First-principles data

| crystal | case | method | remark | stable charge state at the VBM of amorphous Si3N4 [e] | stable charge state at the CBM of amorphous Si3N4 [e] |
|---|---|---|---|---|---|
| an N vacancy near the interface of SiO2 on Si3N4 (model 2) | 0.0 Å into the amorphous Si3N4 from interface 1 | r2SCAN | one site in one model; shallow levels aren't counted; its rebonding leaves an atom further out short of a bond | 1 | -1 |